r²SCAN predicts that c-boron monoarsenide (+3.6% [110]/[001] shear strain) has an energy relative to the unstrained structure of 8.730 meV per atom and a shear stress τ of 5.663 GPa.